At the r2SCAN+D3(BJ) level, Sb4S5 (P21) (under an applied pressure of 1 GPa) shows a wavenumber of the lowest-lying optical phonon at the Brillouin zone centre (negative if imaginary) of 27.71 cm^-1.

At the r²SCAN level, GaAl5P6 (P-4m2) (remark: doubtful: the differences between the cells may be largely numerical noise or rounding) shows a wavenumber of the lowest-lying optical phonon at the Brillouin zone centre (negative if imaginary) of 89.46 cm^-1.

According to MACE-MPA-0+D3(BJ) (machine-learned potential), CdI2-type VI2 (+3% [1-100] uniaxial strain) has a wavenumber of the lowest-lying optical phonon at the Brillouin zone centre (negative if imaginary) of 94.93 cm^-1.

According to r²SCAN, CuScS2 (I-42d) (in the CuInS2 lattice) has a wavenumber of the lowest-lying optical phonon at the Brillouin zone centre (negative if imaginary) of 67.77 cm^-1.